Computed values

a-InGaO (In:Ga = 1:5), O atom (bonded to 3 Ga; 3.58 Å from the defect) at an O vacancy holding one H (charge -1; as H on metal; the missing O was bonded to 1 In and 2 Ga; nearest metals Ga at 1.7 Å, In at 1.9 Å, Ga at 2.1 Å, Ga at 3.1 Å and Ga at 3.6 Å) | r²SCAN (remark: not checked against measurements; a learned potential made the glass; metals trap two of the electrons, and in HSE06 such forms are almost never as stable as charge +1; without the cell's charged background, about 0.2 eV higher per unit of positive charge; with the core hole its sign may differ) | O 1s binding energy shift in the initial-state approximation, relative to the O mean in the pristine film: 0.54 eV | defect-induced initial-state shift in the O 1s binding energy of the same atom: -0.09 eV
amorphous Ga-Zn oxide (Ga:Zn = 5:1), O atom (bonded to 1 Ga and 2 Zn; 3.19 Å from the defect) at interstitial H (charge +1; as a hydroxyl; nearest metals Ga at 2.3 Å, Ga at 2.4 Å, Ga at 2.7 Å, Ga at 2.9 Å and Ga at 3.0 Å) | r²SCAN (remark: not checked against measurements; a learned potential made the glass; without the cell's charged background, about 0.2 eV higher per unit of positive charge; with the core hole its sign may differ) | O 1s binding energy shift in the initial-state approximation, relative to the O mean in the pristine film: -0.27 eV | defect-induced initial-state shift in the O 1s binding energy of the same atom: 0.31 eV
amorphous 1:1:4 indium-gallium-zinc oxide, O atom (neighbours Ga at 1.86 Å (which has 4 O), Zn at 2.07 Å (5 O), Zn at 2.09 Å (4 O), In at 2.25 Å (5 O)), melt-quench model no. 5, without defects | r²SCAN (remark: not checked against measurements; a learned potential made the glass) | O 1s binding energy shift in the initial-state approximation, relative to the O mean in the pristine film: 0.05 eV
amorphous In-Ga oxide (In:Ga = 1:2), O atom (bonded to 3 In; 3.58 Å from the defect) at an O vacancy (charge +2; the missing O was bonded to 2 In and 2 Ga; nearest metals Ga at 2.3 Å, In at 2.4 Å, Ga at 2.4 Å, In at 2.4 Å and Ga at 3.3 Å) | r²SCAN (remark: not checked against measurements; a learned potential made the glass; without the cell's charged background, about 0.2 eV higher per unit of positive charge; with the core hole its sign may differ) | O 1s binding energy shift in the initial-state approximation, relative to the O mean in the pristine film: -0.08 eV | defect-induced initial-state shift in the O 1s binding energy of the same atom: 0.03 eV
a-GaZnO (Ga:Zn = 2:1), O atom (bonded to 2 Ga and 1 Zn; 3.13 Å from the defect) at an O vacancy holding one H (charge -1; as H on metal; the missing O was bonded to 2 Ga and 1 Zn; nearest metals Ga at 1.4 Å, Zn at 1.8 Å, Ga at 2.2 Å, Ga at 3.1 Å and Ga at 3.2 Å) | r²SCAN (remark: not checked against measurements; a learned potential made the glass; metals trap two of the electrons; without the cell's charged background, about 0.2 eV higher per unit of positive charge; with the core hole its sign may differ) | O 1s binding energy shift in the initial-state approximation, relative to the O mean in the pristine film: 0.16 eV | defect-induced initial-state shift in the O 1s binding energy of the same atom: -0.09 eV
a-InZnO (In:Zn = 1:2), O atom (bonded to 1 In and 3 Zn; 2.45 Å from the defect) at an O vacancy holding two H (charge +2; as one H on metal and a hydroxyl; the missing O was bonded to 1 In and 3 Zn; nearest metals Zn at 1.7 Å, In at 1.9 Å, Zn at 2.2 Å, Zn at 2.7 Å and In at 3.3 Å) | r²SCAN (remark: not checked against measurements; a learned potential made the glass; without the cell's charged background, about 0.2 eV higher per unit of positive charge; with the core hole its sign may differ) | O 1s binding energy shift in the initial-state approximation, relative to the O mean in the pristine film: 0.46 eV | defect-induced initial-state shift in the O 1s binding energy of the same atom: -0.01 eV
amorphous In-Zn oxide (In:Zn = 5:1), O atom (bonded to 1 In and 3 Zn; 3.07 Å from the defect) at an O vacancy (charge +2; the missing O was bonded to 1 In and 2 Zn; nearest metals Zn at 2.0 Å, Zn at 2.1 Å, In at 2.3 Å, Zn at 3.2 Å and In at 3.6 Å) | r²SCAN (remark: not checked against measurements; a learned potential made the glass; without the cell's charged background, about 0.2 eV higher per unit of positive charge; with the core hole its sign may differ) | O 1s binding energy shift in the initial-state approximation, relative to the O mean in the pristine film: -0.12 eV | defect-induced initial-state shift in the O 1s binding energy of the same atom: 0.16 eV
amorphous Ga2O3, O atom (of a hydroxyl; neighbours Ga at 1.89 Å (which has 4 O), Ga at 2.05 Å (5 O); H at 0.985 Å; 0.99 Å from the defect) at interstitial H (charge -1; as a hydroxyl; nearest metals Ga at 2.3 Å, Ga at 2.3 Å, Ga at 2.4 Å, Ga at 2.5 Å and Ga at 2.9 Å) | r²SCAN (remark: not checked against measurements; a learned potential made the glass; metals trap two of the electrons; includes a lasting rearrangement of the glass; without the cell's charged background, about 0.2 eV higher per unit of positive charge; with the core hole its sign may differ) | O 1s binding energy shift in the initial-state approximation, relative to the O mean in the pristine film: 0.53 eV | defect-induced initial-state shift in the O 1s binding energy of the same atom: 1.15 eV
amorphous 1:3:6 indium-gallium-zinc oxide, O atom (bonded to 1 In, 1 Ga and 2 Zn; 3.88 Å from the defect) at an O vacancy holding one H (charge -1; as H on metal; the missing O was bonded to 1 Ga and 3 Zn; nearest metals Ga at 1.8 Å, Zn at 2.0 Å, Zn at 2.0 Å, Zn at 2.6 Å and In at 3.3 Å) | r²SCAN (remark: not checked against measurements; a learned potential made the glass; it may ionize in a larger cell; metals trap two of the electrons, and in HSE06 such forms are almost never as stable as charge +1; without the cell's charged background, about 0.2 eV higher per unit of positive charge; with the core hole its sign may differ) | O 1s binding energy shift in the initial-state approximation, relative to the O mean in the pristine film: 0.01 eV | defect-induced initial-state shift in the O 1s binding energy of the same atom: 0.03 eV
amorphous 2:1:1 indium-gallium-zinc oxide, O atom (bonded to 2 In and 2 Ga; 3.64 Å from the defect) at an O vacancy holding one H (charge -1; as H on metal; the missing O was bonded to 2 In and 1 Ga; nearest metals In at 2.0 Å, In at 2.1 Å, Ga at 2.1 Å, Zn at 2.7 Å and Zn at 3.2 Å) | r²SCAN (remark: not checked against measurements; a learned potential made the glass; it may ionize in a larger cell; metals trap two of the electrons, and in HSE06 such forms are almost never as stable as charge +1; without the cell's charged background, about 0.2 eV higher per unit of positive charge; with the core hole its sign may differ) | O 1s binding energy shift in the initial-state approximation, relative to the O mean in the pristine film: 0.82 eV | defect-induced initial-state shift in the O 1s binding energy of the same atom: 0.00 eV
amorphous In-Ga-Zn oxide (In:Ga:Zn = 3:1:1), O atom (bonded to 3 In; 3.43 Å from the defect) at interstitial H (charge -1; as a hydroxyl; nearest metals In at 2.4 Å, In at 2.7 Å, In at 2.7 Å, In at 3.0 Å and Ga at 3.2 Å) | r²SCAN (remark: not checked against measurements; a learned potential made the glass; the structure isn't a minimum in HSE06; it may ionize in a larger cell; metals trap two of the electrons, and in HSE06 such forms are almost never as stable as charge +1; without the cell's charged background, about 0.2 eV higher per unit of positive charge; with the core hole its sign may differ) | O 1s binding energy shift in the initial-state approximation, relative to the O mean in the pristine film: 0.12 eV | defect-induced initial-state shift in the O 1s binding energy of the same atom: 0.05 eV
amorphous InGaZnO4 generated with a cooling rate of 3 K/ps, O atom (bonded to 2 Ga and 1 Zn; 3.79 Å from the defect) at an O vacancy with one H 2.9 Å away (charge -1; as H on metal; the missing O was bonded to 3 In; the metals nearest to the vacant site are In at 1.9 Å, In at 1.9 Å, In at 2.0 Å, Zn at 2.9 Å and Ga at 3.5 Å) | r²SCAN (remark: not checked against measurements; a learned potential made the glass; metals trap two of the electrons, and in HSE06 such forms are almost never as stable as charge +1; includes a lasting rearrangement of the glass; without the cell's charged background, about 0.2 eV higher per unit of positive charge; with the core hole its sign may differ) | O 1s binding energy shift in the initial-state approximation, relative to the O mean in the pristine film: 0.06 eV | defect-induced initial-state shift in the O 1s binding energy of the same atom: -0.25 eV